{"compound": "RuAl(100)/Ga₄GeO₈(20-1) junction", "method": "r2SCAN+rVV10", "minimum interfacial distance [Å]": 2.09, "interfacial dipole energy [eV]": -2.61}
{"compound": "monolayer WSSe (S side down) on Y(0001)", "method": "r2SCAN+rVV10 with HSE06 band edges", "remark": "this method failed a lab check: a barrier's change between two contacts, against spectra", "Schottky barrier Φn [eV]": 0.581, "Schottky barrier Φp [eV]": 1.35}
{"compound": "trigonal AlWSi", "space_group": "P3₂12", "method": "r²SCAN", "W_adh with Zn(0001) (DFT, r²SCAN) [J/m²]": 2.30}
{"compound": "NbFeSb(110)/Y₂Ti₂O₇(110) interface", "method": "r2SCAN+rVV10 with HSE06 band edges", "barrier height for holes going from NbFeSb to Y₂Ti₂O₇ [eV]": 3.35, "barrier height for electrons going from Y₂Ti₂O₇ to NbFeSb [eV]": 0.109}